First-principles data

DFT (r2SCAN) predicts that NiIrCaSi2 (space group #119) has a density of states within about 0.2 eV of the Fermi energy of 0.530 states/eV per atom. r2SCAN+rVV10 predicts that CuSn2 (space group Fm-3m) (remark: doubtful) has a density of states within about 0.2 eV of the Fermi energy of 0.447 states/eV per atom and a ⟨v_F⟩ of 10.87 10⁵ m/s. DFT (r2SCAN) predicts that Tl4H3F (space group #139) has a density of states within about 0.2 eV of the Fermi energy of 0.148 states/eV per atom. DFT (PBEsol) predicts that MoW2C3 (space group #8) has a density of states within about 0.2 eV of the Fermi energy of 0.174 states/eV per atom, a Voigt–Reuss–Hill shear modulus of 283.0 GPa, a Hill-averaged Young's modulus of 686.1 GPa, a direction-averaged ω_p of 3.649 eV, a direction-averaged ρλ of 21.00 10⁻¹⁶ Ω m² and a Poisson's ratio ν_H in the Hill approximation of 0.212. hybrid DFT (HSE06) gives Y3TiN4 (space group Cmmm) a density of states within about 0.2 eV of the Fermi energy of 0.170 states/eV per atom. MS2 gives CaIrP (space group P-6m2) a density of states within about 0.2 eV of the Fermi energy of 0.651 states/eV per atom and a ⟨v_F⟩ of 5.216 10⁵ m/s. AM05 gives hexagonal close-packed magnesium (uniaxially strained by -3.6% along [11-20]) a density of states within about 0.2 eV of the Fermi energy of 0.396 states/eV per atom, a ⟨v_F⟩ of 9.358 10⁵ m/s, a direction-averaged ω_p of 7.572 eV, a direction-averaged ρλ of 9.947 10⁻¹⁶ Ω m² and a uniaxial normal stress (compression negative) of -1.894 GPa. DFT (PBEsol) predicts that SnPd2Ba (space group #166) (in the BaRh2Sn lattice) has a density of states within about 0.2 eV of the Fermi energy of 0.597 states/eV per atom and a ⟨v_F⟩ of 5.887 10⁵ m/s. DFT (PBEsol) gives Y3Li2Ag (space group P4/mmm) a density of states within about 0.2 eV of the Fermi energy of 0.992 states/eV per atom, a Voigt–Reuss–Hill shear modulus of 22.51 GPa, a Hill-averaged Young's modulus of 57.25 GPa, a stiffness matrix element C11 of 62.83 GPa, a stiffness matrix element C12 of 35.21 GPa and a stiffness matrix element C13 of 31.56 GPa. WC predicts that PtTe5 (space group #65) (under 1.5 GPa) has a density of states within about 0.2 eV of the Fermi energy of 0.331 states/eV per atom. hybrid DFT (HSE06) predicts that ZrVAl2 (space group I4/mmm) has a density of states within about 0.2 eV of the Fermi energy of 0.392 states/eV per atom and a ⟨v_F⟩ of 5.260 10⁵ m/s. WC predicts that C49 TiSi2 (space group Cmcm) (+4.5% uniaxial strain along [001], other dimensions held) has a density of states within about 0.2 eV of the Fermi energy of 0.293 states/eV per atom. DFT (PBEsol) gives Pt2PdSb2 (space group #166) (uniaxially strained by -1% along [1-100]) a density of states within about 0.2 eV of the Fermi energy of 0.365 states/eV per atom, an elastic strain energy of 0.344 meV per atom and a uniaxial normal stress (compression negative) of -0.579 GPa. r2SCAN+SOC gives TaPt (space group Cmcm) (+1.5% biaxial strain in the (010) plane) a density of states within about 0.2 eV of the Fermi energy of 0.736 states/eV per atom, a ⟨v_F⟩ of 3.244 10⁵ m/s, an elastic strain energy of 8.701 meV per atom and an average in-plane stress (tensile positive) of 5.670 GPa. DFT (r2SCAN) gives Ti3Zn2Ga (space group P4/mmm) (+1.5% biaxial strain in the (001) plane, other dimensions held) a density of states within about 0.2 eV of the Fermi energy of 0.927 states/eV per atom, an elastic strain energy of 5.431 meV per atom and an average in-plane stress (tensile positive) of 3.590 GPa. PBEsol+SOC gives Al3Mn4Si (space group #123) a density of states within about 0.2 eV of the Fermi energy of 0.826 states/eV per atom, a max. atomic spin moment m_s of 1.915 Bohr magnetons and a magnitude of the largest atomic orbital magnetic moment of 0.044 Bohr magnetons. PBEsol+SOC gives Ag3AsSe4 (space group P-43m) (-2.4% biaxial strain in the (111) plane, other dimensions held) (remark: doubtful) a density of states within about 0.2 eV of the Fermi energy of 0.396 states/eV per atom. HSE06+D3(BJ) predicts that V3Se2 (space group I4/mmm) has a density of states within about 0.2 eV of the Fermi energy of 0.378 states/eV per atom, a Voigt–Reuss–Hill shear modulus of 69.54 GPa, a Hill-averaged Young's modulus of 171.5 GPa, a stiffness matrix element C11 of 353.9 GPa, a stiffness matrix element C12 of 83.54 GPa and a stiffness matrix element C13 of 29.53 GPa. TPSS predicts that VNb3Si2C2 (space group #156) has a density of states within about 0.2 eV of the Fermi energy of 0.398 states/eV per atom. DFT (r2SCAN) predicts that AuSbS (space group Pmn21) (remark: doubtful: it relaxed to a cell whose proportions differ from the given one's by over 8%) has a density of states within about 0.2 eV of the Fermi energy of 0.130 states/eV per atom. hybrid DFT (HSE06) predicts that Zr2Ge (space group #140) has a density of states within about 0.2 eV of the Fermi energy of 0.403 states/eV per atom, a Voigt–Reuss–Hill shear modulus of 97.48 GPa, a Hill-averaged Young's modulus of 234.0 GPa, a stiffness matrix element C11 of 249.2 GPa, a stiffness matrix element C12 of 70.66 GPa and a stiffness matrix element C13 of 68.70 GPa. TPSS gives MoTaN (space group #129) a density of states within about 0.2 eV of the Fermi energy of 0.257 states/eV per atom. AM05 predicts that Pt2Ti2Mg (space group #71) has a density of states within about 0.2 eV of the Fermi energy of 0.923 states/eV per atom, a degree of spin polarisation around E_F of 37.84 % and a max. atomic spin moment m_s of 0.278 Bohr magnetons. optB86b-vdW gives Al3BN2Sb2 (space group #156) a density of states within about 0.2 eV of the Fermi energy of 0.188 states/eV per atom. AM05+U gives Ir3EuB2 (space group #191) a density of states within about 0.2 eV of the Fermi energy of 0.216 states/eV per atom, a degree of spin polarisation around E_F of 20.85 % and a max. atomic spin moment m_s of 6.744 Bohr magnetons. MS1 gives NiF3 (space group Pm-3m) a density of states within about 0.2 eV of the Fermi energy of 0.135 states/eV per atom, a degree of spin polarisation around E_F of 100 % and a max. atomic spin moment m_s of 1.084 Bohr magnetons. DFT (LDA) gives BiAuSr (space group #187) a density of states within about 0.2 eV of the Fermi energy of 0.296 states/eV per atom and a ⟨v_F⟩ of 3.910 10⁵ m/s. DFT (r2SCAN) gives CuRh2Ge (space group #225) a density of states within about 0.2 eV of the Fermi energy of 0.369 states/eV per atom, a ⟨v_F⟩ of 5.489 10⁵ m/s, a Voigt–Reuss–Hill shear modulus of 78.49 GPa, a Hill-averaged Young's modulus of 211.1 GPa, a stiffness matrix element C11 of 306.7 GPa and a stiffness matrix element C12 of 186.5 GPa. DFT (PBEsol) predicts that Pd2TiCa (space group #123) has a density of states within about 0.2 eV of the Fermi energy of 0.757 states/eV per atom, a direction-averaged ω_p of 4.121 eV, a Drude ħω_p (ab-plane component) of 4.594 eV, an ω_p ∥ c of 2.957 eV, a direction-averaged ρλ of 12.29 10⁻¹⁶ Ω m² and a basal-plane ρλ of 10.65 10⁻¹⁶ Ω m². DFT (PBEsol) predicts that BaMoN2 (space group P4/nmm) has a density of states within about 0.2 eV of the Fermi energy of 0.815 states/eV per atom. DFT (r2SCAN) gives Ir2PtSi4 (space group #166) (under 3 GPa) a density of states within about 0.2 eV of the Fermi energy of 0.302 states/eV per atom. hybrid DFT (HSE06) gives PdCoSc2 (space group #123) a density of states within about 0.2 eV of the Fermi energy of 0.347 states/eV per atom, a degree of spin polarisation around E_F of 30.94 % and a max. atomic spin moment m_s of 1.666 Bohr magnetons.